First-principles data

Crystal  Space group  System  Method  Remark  Result
Ti₂NbCu₆Al₃  P4/mmm, No. 123  biaxially strained by -1.5% in the (001) plane  DFT (r2SCAN)  doubtful  elastic strain energy 3.869 meV per atom; avg. in-plane stress (+ = tension) -2.874 GPa
monoclinic AlNbO₄  -  shear strain of +4.5% between the [100] and [010] directions  DFT-PBEsol  -  elastic strain energy 4.445 meV per atom; shearing stress (τ) 2.702 GPa
Ga₆Al₂P₅Sb₃  R3m, No. 160  biaxially strained by -1.6% in the (11-20) plane  PET-OMAD-S (machine-learned potential)  -  elastic strain energy 4.823 meV per atom; avg. in-plane stress (+ = tension) -2.080 GPa
ordered In₀.₅Al₀.₅Sb  R3m, No. 160  biaxially strained by -1% in the (0001) plane  rev-vdW-DF2  -  elastic strain energy 1.925 meV per atom; avg. in-plane stress (+ = tension) -0.942 GPa
MnNi₁₀  C2/m, No. 12  +2.4% axial strain in the [010] direction  MEAM (force field)  -  elastic strain energy 2.863 meV per atom; uniaxial stress (tension positive) 3.531 GPa
In₃Al₂N₂P₃  R3m, No. 160  biaxially strained by -1% in the (0001) plane  DFT-PBEsol  -  elastic strain energy 2.218 meV per atom; avg. in-plane stress (+ = tension) -1.793 GPa
MgCd₄S₄Te  R3m, No. 160  -1.2% axial strain in the [0001] direction  DFT-PBEsol  -  elastic strain energy 0.709 meV per atom; uniaxial stress (tension positive) -0.716 GPa
3R-InSe  -  -2% axial strain in the [1-100] direction  PET-OMAD-S+D3(BJ) (machine-learned potential)  -  elastic strain energy 2.060 meV per atom; uniaxial stress (tension positive) -1.179 GPa
InAlS₃  R3c, No. 161  biaxially strained by +2% in the (0001) plane  WC  -  elastic strain energy 8.500 meV per atom; avg. in-plane stress (+ = tension) 3.504 GPa
MnFeCo₃Ni₃  P4mm, No. 99  under biaxial strain of +3.6% in the (001) plane, other dimensions fixed  MEAM (force field)  -  elastic strain energy 34.14 meV per atom; avg. in-plane stress (+ = tension) 12.39 GPa
SrSnO₃  Imma, No. 74  +1.2% axial strain in the [010] direction  rigid-ion Morse (force field)  -  elastic strain energy 1.298 meV per atom; uniaxial stress (tension positive) 2.601 GPa
CaAs  P-62m, No. 189  -0.5% axial strain in the [0001] direction  DFT (r2SCAN)  -  elastic strain energy 0.212 meV per atom; uniaxial stress (tension positive) -0.479 GPa
ramsdellite-type TiO₂  -  under uniaxial strain of +2.4% in the [001] direction, other dimensions fixed  r2SCAN+D3(BJ)  -  elastic strain energy 2.230 meV per atom; uniaxial stress (tension positive) 2.649 GPa
BiInO3  Pna21  +0.8% uniaxial strain along [010]  DFT-PBEsol  -  elastic strain energy 0.294 meV per atom; uniaxial stress (tension positive) 0.985 GPa
alpha-Bi₂Se₃  -  -1% axial strain in the [11-20] direction  r2SCAN+D3(BJ)  -  elastic strain energy 0.608 meV per atom; uniaxial stress (tension positive) -0.659 GPa
InAlPSb  P2₁/m, No. 11  biaxially strained by +2% in the (001) plane  hybrid DFT (HSE06)  doubtful  elastic strain energy 4.727 meV per atom
alpha-As2Te3  C2/m  -2.4% biaxial strain in the (100) plane  r2SCAN+D3(BJ)  -  elastic strain energy 9.484 meV per atom; avg. in-plane stress (+ = tension) -2.227 GPa
Fe₃Se₄  C2/m, No. 12  -2% axial strain in the [100] direction  PET-OMat-S (machine-learned potential)  -  elastic strain energy 1.598 meV per atom; uniaxial stress (tension positive) -1.519 GPa
Ni₃AgCuGa₃  Pmm2, No. 25  biaxially strained by +1.5% in the (100) plane  PET-MAD-S 1.6 (machine-learned potential)  -  elastic strain energy 3.243 meV per atom; avg. in-plane stress (+ = tension) 2.616 GPa
Li₂CaAg₂P₂  R-3m, No. 166  biaxially strained by -2.4% in the (10-10) plane  PET-MAD-S 1.6 (machine-learned potential)  -  elastic strain energy 7.285 meV per atom; avg. in-plane stress (+ = tension) -2.831 GPa
P2-type NaCoO₂  -  shear strain of +1.5% between the [1-100] and [0001] directions  DFT (r2SCAN)  -  elastic strain energy 0.458 meV per atom; shearing stress (τ) 1.041 GPa
Zr₂TaNbGe₂  Immm, No. 71  under biaxial strain of +2.4% in the (001) plane, other dimensions fixed  DFT-PBEsol  -  elastic strain energy 23.18 meV per atom; avg. in-plane stress (+ = tension) 8.110 GPa
In2Au4BiSb  Amm2  -1.6% uniaxial strain along [010]  DFT-PBEsol  doubtful  elastic strain energy 0.584 meV per atom
WTiS₂Se₂  P-6m2, No. 187  biaxially strained by +2.4% in the (0001) plane  DFT (LDA)  -  elastic strain energy 14.03 meV per atom; avg. in-plane stress (+ = tension) 5.089 GPa